Simulation summary

According to DFT (LDA), Nb2WMoS8 in P3m1, no. 156 (+2% biaxial strain in the (0001) plane) (remark: doubtful) has a density of states within about 0.4 eV of the Fermi energy of 0.363 states/eV per atom. According to DFT-r2SCAN, HfNbCN in R3m, no. 160 has a density of states within about 0.4 eV of the Fermi energy of 0.319 states/eV per atom. At the DFT-r2SCAN level, Zr6CN5 in P2/m, no. 10 (+2.4% uniaxial strain along [100]) shows a density of states within about 0.4 eV of the Fermi energy of 0.296 states/eV per atom, a strain energy of 8.040 meV atom⁻¹ and a uniaxial tensile stress (negative in compression) of 8.913 GPa. According to PBE+rVV10L, TaNb3Se8 in P3m1, no. 156 (remark: doubtful) has a density of states within about 0.4 eV of the Fermi energy of 0.689 states/eV per atom. According to DFT-PBEsol, Ti6TaVC4 in Cm (at 9 GPa) has a density of states within about 0.4 eV of the Fermi energy of 0.613 states/eV per atom. According to DFT-PBEsol, WMo2VSe8 in P-6m2 has a density of states within about 0.4 eV of the Fermi energy of 0.188 states/eV per atom, a spin polarization P close to the Fermi level of -17.91 % and a max. atomic spin moment ms of 0.753 Bohr magnetons. According to DFT (LDA), RuCo3NiSi10 in Cm, no. 8 (at 4 GPa) (remark: doubtful: the cells may differ in a second way, such as a distortion that only some of them made, so their differences needn't come from the stated change) has a density of states within about 0.4 eV of the Fermi energy of 0.289 states/eV per atom. According to PW91, Mo2C in Pbcn has a density of states within about 0.4 eV of the Fermi energy of 0.585 states/eV per atom. According to DFT-PBEsol, CoIn3 in P42/mnm, no. 136 has a density of states within about 0.4 eV of the Fermi energy of 0.489 states/eV per atom. At the DFT-PBE level, CaMnCo10 in P6/mmm, no. 191 (on the lattice of CaTiCo10) shows a density of states within about 0.4 eV of the Fermi energy of 1.232 states/eV per atom, a spin polarization P close to the Fermi level of -75.52 % and a max. atomic spin moment ms of 3.875 Bohr magnetons. According to DFT-PBEsol, Ag7In5 in Imm2, no. 44 (+1.6% uniaxial strain along [100]) has a density of states within about 0.4 eV of the Fermi energy of 0.262 states/eV per atom and a uniaxial tensile stress (negative in compression) of 1.075 GPa. At the DFT (LDA) level, Sn4S3Se5 in P3m1 (on the lattice of Mo4S3Se5) (remark: doubtful) shows a density of states within about 0.4 eV of the Fermi energy of 0.625 states/eV per atom.